Simulation summary

According to r2SCAN with HSE06's shift, a-Ge11Sb28Te30Se31 (at.%) (remark: a learned potential made the glass) has a n(1550 nm) of 3.674.